Relaxed structures from a DFT study of the reaction O-TaCl4* + H2O → O-TaCl3(OH)* + HCl (co-reactant's ligand exchange; following O-H* + TaCl5 → O-TaCl4* + HCl; the grafted Ta is bonded to one O of the surface; one surface proton has also moved) on amorphous Ta2O5 with 4.7 OH per nm²

They can include metastable forms, forms that only their symmetry keeps from distorting, and reference structures, such as a clean host or a free molecule. Many lattices were held, and may come from another functional. Learned potentials proposed many of the starting structures, and made any amorphous part.

A slab (3 Cl, 12 H, 67 O and 25 Ta atoms), relaxed in r2SCAN+rVV10 with the first 49 atoms held:
107
Lattice="11.1278 0 0 -0.443 11.4116 0 0 0 27.5" pbc="T T F"
H 3.724 9.519 6
H 2.882 7.387 6.176
O 2.842 9.295 6.318
O 2.924 6.495 6.567
H 0.595 9.244 6.573
H 1.854 0.684 7.546
O 0.745 9.534 7.479
H 6.773 5.905 7.679
O 9.882 7.999 7.74
O 7.698 6.181 7.752
O 4.599 10.292 7.785
O 2.536 0.328 8.125
O 4.84 5.154 8.054
Ta 2.679 9.712 8.248
Ta 3.183 6.081 8.387
O 7.596 0.341 8.471
O 9.711 10.951 8.577
H 5.228 4.592 8.747
O 1.61 5.16 8.701
O 10.525 2.332 8.774
O 10.202 5.142 8.752
Ta 9.133 6.652 8.841
O 3.209 7.957 8.753
Ta 5.841 0.005 9.033
O 1.934 2.64 8.963
Ta 10.502 9.309 9.037
O 4.866 1.625 9.154
Ta 9.224 1.087 9.33
Ta 0.372 3.85 9.551
O 7.918 2.576 9.663
O 1.227 9.526 9.707
Ta 3.028 1.444 9.814
O 8.508 8.423 9.819
O 3.427 10.754 9.916
O -0.254 7.551 10.128
O 3.652 5.792 10.381
O 8.093 5.994 10.474
O 5.946 4.169 10.618
O 5.814 10.594 10.649
Ta 7.89 4.029 10.814
O 9.86 3.814 10.904
O 9.649 0.663 11.041
O 5.704 8.032 10.97
O 10.435 9.963 11.014
O 1.763 1.004 11.234
O 3.557 2.826 11.165
O 1.224 3.877 11.188
Ta 7.494 7.897 11.373
O 2.809 8.551 11.393
Ta 0.802 8.465 11.544
Ta 4.326 4.604 11.557
Ta 4.37 9.517 11.584
Ta 0.211 0.015 12.23
O 1.322 6.79 12.439
O -0.049 2.038 12.535
O 7.711 9.384 12.484
O 3.793 11.151 12.542
O 8.004 3.549 12.603
Ta 1.948 2.708 12.713
O 1.02 10.018 12.693
O 10.291 8.077 12.755
O 5.399 5.451 12.908
Ta 10.04 3.597 12.991
O 2.924 4.593 12.966
O 10.029 5.437 12.963
O 7.729 6.81 12.99
O 4.791 8.902 13.33
O 3.557 2.248 13.657
O 9.7 11.1 13.699
O 1.588 0.879 13.781
O 0.799 3.899 13.859
Ta 1.727 5.861 13.994
Ta 3.436 0.33 14.096
Ta 9.658 6.993 14.109
Ta 8.182 10.161 14.198
O 6.718 11.32 14.21
Ta 6.536 5.911 14.331
O 3.014 7.019 14.614
O 9.415 3.112 14.745
O 0.161 6.592 14.96
O 8.673 8.454 14.959
O 2.836 9.982 14.954
O 8.373 5.61 15.111
Ta 4.144 8.616 15.13
O 5.684 7.196 15.246
O 6.276 4.322 15.411
O 4.723 0.774 15.472
Ta 8.028 3.667 15.9
O 2.254 4.79 15.852
H 1.935 3.893 15.992
O 5.387 9.75 15.953
Ta 6.438 0.212 16.076
O 7.315 1.963 16.176
O 7.974 10.695 16.188
H 3.056 4.967 16.433
H 5.077 4.824 16.838
H 8.19 10.064 16.883
O 3.664 7.953 17.038
O 4.349 5.268 17.309
O 8.697 4.065 17.597
O 6.272 0.088 17.955
H 8.359 4.753 18.189
Cl 6.758 6.564 18.285
Ta 4.408 6.939 18.311
H 5.6 10.746 18.517
Cl 2.767 6.195 19.709
Cl 4.955 8.75 19.731

A slab (3 Cl, 12 H, 67 O and 25 Ta atoms), relaxed in r2SCAN+rVV10 with the first 49 atoms held:
107
Lattice="11.1278 0 0 -0.443 11.4116 0 0 0 27.5" pbc="T T F"
H 3.724 9.519 6
H 2.882 7.387 6.176
O 2.842 9.295 6.318
O 2.924 6.495 6.567
H 0.595 9.244 6.573
H 1.854 0.684 7.546
O 0.745 9.534 7.479
H 6.773 5.905 7.679
O 9.882 7.999 7.74
O 7.698 6.181 7.752
O 4.599 10.292 7.785
O 2.536 0.328 8.125
O 4.84 5.154 8.054
Ta 2.679 9.712 8.248
Ta 3.183 6.081 8.387
O 7.596 0.341 8.471
O 9.711 10.951 8.577
H 5.228 4.592 8.747
O 1.61 5.16 8.701
O 10.525 2.332 8.774
O 10.202 5.142 8.752
Ta 9.133 6.652 8.841
O 3.209 7.957 8.753
Ta 5.841 0.005 9.033
O 1.934 2.64 8.963
Ta 10.502 9.309 9.037
O 4.866 1.625 9.154
Ta 9.224 1.087 9.33
Ta 0.372 3.85 9.551
O 7.918 2.576 9.663
O 1.227 9.526 9.707
Ta 3.028 1.444 9.814
O 8.508 8.423 9.819
O 3.427 10.754 9.916
O -0.254 7.551 10.128
O 3.652 5.792 10.381
O 8.093 5.994 10.474
O 5.946 4.169 10.618
O 5.814 10.594 10.649
Ta 7.89 4.029 10.814
O 9.86 3.814 10.904
O 9.649 0.663 11.041
O 5.704 8.032 10.97
O 10.435 9.963 11.014
O 1.763 1.004 11.234
O 3.557 2.826 11.165
O 1.224 3.877 11.188
Ta 7.494 7.897 11.373
O 2.809 8.551 11.393
Ta 0.802 8.465 11.544
Ta 4.326 4.604 11.557
Ta 4.37 9.517 11.585
Ta 0.211 0.014 12.23
O 1.323 6.791 12.44
O -0.049 2.037 12.535
O 7.712 9.383 12.484
O 3.793 11.15 12.543
O 8.004 3.551 12.604
Ta 1.949 2.708 12.714
O 1.019 10.018 12.694
O 10.291 8.077 12.754
O 5.401 5.452 12.906
Ta 10.041 3.598 12.989
O 2.925 4.593 12.967
O 10.031 5.438 12.963
O 7.731 6.809 12.99
O 4.789 8.9 13.33
O 3.557 2.247 13.657
O 9.699 11.101 13.699
O 1.587 0.879 13.782
O 0.798 3.899 13.859
Ta 1.727 5.861 13.995
Ta 3.435 0.329 14.097
Ta 9.658 6.994 14.109
Ta 8.182 10.161 14.199
O 6.717 11.317 14.209
Ta 6.538 5.91 14.33
O 3.016 7.017 14.617
O 9.415 3.11 14.742
O 0.161 6.591 14.96
O 8.674 8.454 14.961
O 2.837 9.981 14.958
O 8.375 5.611 15.111
Ta 4.145 8.615 15.132
O 5.687 7.196 15.244
O 6.279 4.319 15.408
O 4.721 0.772 15.473
Ta 8.032 3.666 15.898
O 2.248 4.791 15.854
H 1.908 3.905 16.009
O 5.388 9.75 15.954
Ta 6.438 0.212 16.074
O 7.314 1.964 16.174
O 7.977 10.702 16.188
H 3.051 4.964 16.434
H 5.069 4.81 16.833
H 8.2 10.08 16.888
O 3.675 7.95 17.04
O 4.344 5.26 17.303
O 8.719 4.056 17.591
O 6.271 0.088 17.954
H 8.364 4.722 18.198
Cl 6.764 6.528 18.279
Ta 4.416 6.928 18.309
H 5.61 10.745 18.517
Cl 2.772 6.203 19.713
Cl 4.989 8.735 19.724

A slab (3 Cl, 12 H, 67 O and 25 Ta atoms), relaxed in r2SCAN+rVV10 with the first 49 atoms held:
107
Lattice="11.1278 0 0 -0.443 11.4116 0 0 0 27.5" pbc="T T F"
H 3.724 9.519 6
H 2.882 7.387 6.176
O 2.842 9.295 6.318
O 2.924 6.495 6.567
H 0.595 9.244 6.573
H 1.854 0.684 7.546
O 0.745 9.534 7.479
H 6.773 5.905 7.679
O 9.882 7.999 7.74
O 7.698 6.181 7.752
O 4.599 10.292 7.785
O 2.536 0.328 8.125
O 4.84 5.154 8.054
Ta 2.679 9.712 8.248
Ta 3.183 6.081 8.387
O 7.596 0.341 8.471
O 9.711 10.951 8.577
H 5.228 4.592 8.747
O 1.61 5.16 8.701
O 10.525 2.332 8.774
O 10.202 5.142 8.752
Ta 9.133 6.652 8.841
O 3.209 7.957 8.753
Ta 5.841 0.005 9.033
O 1.934 2.64 8.963
Ta 10.502 9.309 9.037
O 4.866 1.625 9.154
Ta 9.224 1.087 9.33
Ta 0.372 3.85 9.551
O 7.918 2.576 9.663
O 1.227 9.526 9.707
Ta 3.028 1.444 9.814
O 8.508 8.423 9.819
O 3.427 10.754 9.916
O -0.254 7.551 10.128
O 3.652 5.792 10.381
O 8.093 5.994 10.474
O 5.946 4.169 10.618
O 5.814 10.594 10.649
Ta 7.89 4.029 10.814
O 9.86 3.814 10.904
O 9.649 0.663 11.041
O 5.704 8.032 10.97
O 10.435 9.963 11.014
O 1.763 1.004 11.234
O 3.557 2.826 11.165
O 1.224 3.877 11.188
Ta 7.494 7.897 11.373
O 2.809 8.551 11.393
Ta 0.804 8.475 11.539
Ta 4.337 4.613 11.556
Ta 4.374 9.518 11.59
Ta 0.207 0.019 12.23
O 1.304 6.755 12.381
O -0.055 2.033 12.528
O 7.736 9.389 12.47
O 3.788 11.15 12.534
O 7.999 3.534 12.594
Ta 1.95 2.699 12.712
O 1.028 10.026 12.685
O 10.322 8.084 12.797
O 5.387 5.538 12.869
Ta 10.045 3.598 12.983
O 2.95 4.575 12.991
O 9.984 5.448 12.957
O 7.726 6.826 13.001
O 4.809 8.916 13.345
O 3.554 2.235 13.657
O 9.707 11.1 13.705
O 1.575 0.879 13.771
O 0.786 3.921 13.808
Ta 1.719 5.854 13.933
Ta 3.416 0.314 14.089
Ta 9.662 6.979 14.122
Ta 8.195 10.147 14.196
O 6.7 11.268 14.199
Ta 6.514 5.93 14.334
O 3 7.05 14.521
O 9.415 3.122 14.729
O 2.842 9.972 14.921
O 0.178 6.531 14.96
O 8.652 8.439 14.956
O 8.337 5.623 15.131
Ta 4.138 8.579 15.133
O 6.242 4.262 15.233
O 5.621 7.153 15.324
O 4.722 0.753 15.456
Ta 7.967 3.639 15.832
O 2.367 4.749 15.84
H 3.31 4.543 15.9
O 5.338 9.734 16.038
Ta 6.413 0.165 16.057
O 7.322 1.934 16.123
O 7.968 10.69 16.183
H 2.11 5.204 16.671
H 8.24 10.099 16.893
O 3.323 8.077 16.972
Cl 0.029 9.169 17.309
O 8.474 4.12 17.579
O 6.304 0.211 17.967
Ta 2.052 8.437 18.188
Cl 1.182 6.226 18.322
H 8.468 3.55 18.354
H 5.246 11.055 18.446
Cl 2.672 10.71 18.48
O 2.626 8.175 19.977
H 3.013 8.877 20.507
